Calculated properties

| Compound | Space group | System | Theory | Remark | Result | lab value |
|---|---|---|---|---|---|---|
| full-Heusler FeCo$_2$Ga | - | +1.6% biaxial strain in the (001) plane | HSE06 | - | lowest zone-center optical phonon frequency (negative if imaginary) 179.5 cm⁻¹ | - |
| aluminium nitride | Fm-3m | -1.2% biaxial strain in the (001) plane | r²SCAN | - | lowest zone-center optical phonon frequency (negative if imaginary) 417.4 cm⁻¹; average electronic part of the relative permittivity 4.712; direction-averaged n(0) 2.171; refractive index difference n$_e$ − n$_o$ 0.023 | unstrained AlN (P63mc): electronic permittivity 4.6, refractive index 2.15 (at 413.3 nm) |
| TiPtSSe$_3$ | P3m1 | - | rVV10 | - | lowest zone-center optical phonon frequency (negative if imaginary) 31.16 cm⁻¹ | - |
| SrEuIr$_4$Ge$_4$ | Cmmm | - | r²SCAN | - | lowest zone-center optical phonon frequency (negative if imaginary) 78.49 cm⁻¹ | - |
| Li2CdI4 | I-42m | - | BEEF-vdW | doubtful: the result may have an error that comes from the set-up or the analysis | lowest zone-center optical phonon frequency (negative if imaginary) -40.19 cm⁻¹ | - |
| ZrNb$_2$Si$_2$ | P4/mbm | - | PBEsol | - | lowest zone-center optical phonon frequency (negative if imaginary) 119.2 cm⁻¹; ab-plane electron-phonon resistivity at room temperature 29.85 μΩ-cm; c-axis electron-phonon resistivity at room temperature 20.42 μΩ-cm; electron-phonon coupling parameter 0.197; electron mean free path at room temperature 11.01 nm | - |
| Y$_2$Mn$_2$CoNiGe$_4$ | C222 | - | PBEsol | - | lowest zone-center optical phonon frequency (negative if imaginary) 85.48 cm⁻¹ | - |
| Zr$_4$TiNb$_3$Ge$_4$ | I-42m | - | HSE06 | - | lowest zone-center optical phonon frequency (negative if imaginary) 99.90 cm⁻¹ | - |
| InGa$_5$As$_6$ | P31m | +1.5% uniaxial strain along [11-20] | HSE06 | - | lowest zone-center optical phonon frequency (negative if imaginary) 57.11 cm⁻¹ | - |
| InGa2AlAs4 | Pmm2 | - | r²SCAN | - | lowest zone-center optical phonon frequency (negative if imaginary) 56.89 cm⁻¹; average lattice thermal conductivity at room temperature 21.51 W/m-K; isotopically pure lattice thermal conductivity κ$_{pure}$ at room temperature, averaged over x, y and z 21.70 W/m-K | - |
| Cs2Ge2O3 | R-3m | on the lattice of Cs2Sn2O3 | r²SCAN | - | lowest zone-center optical phonon frequency (negative if imaginary) -76.85 cm⁻¹ | - |
| Cd3Mg3S4Te2 | P3m1 | - | PET-OMat-S (machine-learned potential) | - | lowest zone-center optical phonon frequency (negative if imaginary) 22.31 cm⁻¹; average lattice thermal conductivity at room temperature 4.412 W/m-K; in-plane (⊥ c) lattice thermal conductivity at room temperature 4.879 W/m-K; lattice thermal conductivity parallel to c (300 K) 3.479 W/m-K; isotopically pure lattice thermal conductivity κ$_{pure}$ at room temperature, averaged over x, y and z 4.518 W/m-K | - |
| zinc molybdenum oxide | P2/c | +3% uniaxial strain along [001], other dimensions held | HSE06 | - | lowest zone-center optical phonon frequency (negative if imaginary) 59.82 cm⁻¹ | - |
| Cu$_2$GaAlSe$_4$ | I-4 | - | r²SCAN | - | lowest zone-center optical phonon frequency (negative if imaginary) 65.09 cm⁻¹ | - |
| Pb$_4$GeSn$_3$ | Amm2 | -2.4% biaxial strain in the (010) plane | LDA | - | lowest zone-center optical phonon frequency (negative if imaginary) 19.71 cm⁻¹ | - |
| CrGeF6 | R-3 | - | PBEsol | - | lowest zone-center optical phonon frequency (negative if imaginary) 68.45 cm⁻¹ | - |